Computed values

Ti2SiN (space group R-3m) / DFT (r2SCAN) / average DOS within approximately ±0.2 eV of the Fermi level 0.641 states/eV per atom / average Fermi velocity 4.219 10⁵ m/s
TiPtSSe3 (space group P3m1) / PBE+D3(BJ) / average DOS within approximately ±0.2 eV of the Fermi level 0.310 states/eV per atom
HfZrSe4 (space group R-3m) / DFT (PBE) / average DOS within approximately ±0.2 eV of the Fermi level 0.330 states/eV per atom
YCo5 (space group P6/mmm), +1.5% biaxial strain in the (0001) plane / DFT (PBEsol) / average DOS within approximately ±0.2 eV of the Fermi level 1.539 states/eV per atom / spin polarization near EF -80.21 % / maximum site-projected spin moment 1.588 μB / strain energy 4.521 meV atom⁻¹ / avg. in-plane stress (+ = tension) 3.528 GPa; vs expt.: unstrained YCo5 (CaCu5 type, P6/mmm): ordered moment 1.72 μB (for Co, 3g site, neutron diffraction)
TiMg (space group P-6m2) / DFT (LDA) / average DOS within approximately ±0.2 eV of the Fermi level 0.954 states/eV per atom / average Fermi velocity 2.759 10⁵ m/s / total energy with respect to the CuPt structure type 19.30 meV atom⁻¹
CaSi2 (space group Fm-3m) / DFT (r2SCAN) / average DOS within approximately ±0.2 eV of the Fermi level 0.423 states/eV per atom / average Fermi velocity 6.033 10⁵ m/s / energy per atom referenced to the R-3m structure 978.7 meV atom⁻¹
In2Ga2SbBi3 (space group Pm), -3.6% biaxial strain in the (001) plane / WC (remark: doubtful) / average DOS within approximately ±0.2 eV of the Fermi level 0.365 states/eV per atom
MnNi2Si (space group Fm-3m) / DFT (PBE) / average DOS within approximately ±0.2 eV of the Fermi level 0.650 states/eV per atom / average Fermi velocity 4.218 10⁵ m/s / spin polarization near EF -29.10 % / maximum site-projected spin moment 3.667 μB
TiRuSi2 (space group P4/mmm) / WC / average DOS within approximately ±0.2 eV of the Fermi level 0.603 states/eV per atom / average Fermi velocity 4.405 10⁵ m/s
W2GeSi (space group P-6m2) / DFT (PBE) / average DOS within approximately ±0.2 eV of the Fermi level 0.322 states/eV per atom / average Fermi velocity 4.688 10⁵ m/s
Ta2W2Mo (space group I4mm), +3% biaxial strain in the (001) plane, other dimensions held / BLYP (remark: doubtful: the differences between the cells may be largely numerical noise or rounding) / average DOS within approximately ±0.2 eV of the Fermi level 0.571 states/eV per atom
Pt6GaPb (space group P4/mmm), +1% biaxial strain in the (100) plane / DFT (PBE) / average DOS within approximately ±0.2 eV of the Fermi level 0.535 states/eV per atom / strain energy 1.782 meV atom⁻¹ / avg. in-plane stress (+ = tension) 1.656 GPa
fluorite-type LuH2 / WC / average DOS within approximately ±0.2 eV of the Fermi level 0.193 states/eV per atom / average Fermi velocity 7.165 10⁵ m/s
BaLa2Zr (space group P-6m2) / DFT (PBE) / average DOS within approximately ±0.2 eV of the Fermi level 1.483 states/eV per atom
Nb4CrN5 (space group I4/mmm) / optB86b-vdW (remark: not the ground state) / average DOS within approximately ±0.2 eV of the Fermi level 0.455 states/eV per atom / spin polarization near EF 6.99 % / maximum site-projected spin moment 2.574 μB
PdNi3Si4 (space group Pm), ε_biax = +2% in the (001) plane / DFT (PBE) / average DOS within approximately ±0.2 eV of the Fermi level 0.261 states/eV per atom